| Crystal | Case | Theory | Remark | Mean length of the stretching bonds [Å] |
|---|---|---|---|---|
| hydroxylated α-cristobalite SiO₂(101) (single silanols, 4.9 OH/nm²) | band of the O-H stretch of hydrogen-bonded OH bonded to Si (the lower in wavenumber of 2 such; one mode per cell) at the reacting site after the step O-HfCl3* + glycol → O-HfCl2(OCH2CH2OH)* + HCl (earlier: HfCl4 binds at O-H and loses Cl as HCl), A_cell = 1.6 nm² | rev-vdW-DF2 | the product may have lower forms | 1.001 |